Computed values

Formula	Symmetry	System	Method	Result
CrZn<sub>6</sub>Ga<sub>6</sub>	C2/m, monoclinic	-	v2-sregTM	electronic density of states near the Fermi level (within about 0.4 eV) 0.387 states/eV per atom; spin polarisation near the Fermi level -8.98 %; largest atomic spin magnetic moment 2.849 μB
La3Cu3Sb4	I-43d	+1.5% biaxial strain in the (110) plane, other dimensions held	HSE06	computed VBM–CBM gap 0.51 eV
SrCu<sub>2</sub>S<sub>2</sub>	P-3m1, trigonal	-	r2SCAN	formation enthalpy -1.09 eV per atom
Ag2Li2TiS4	I-42m	+1% uniaxial strain along [001]	r2SCAN	computed lowest direct bandgap 2.344 eV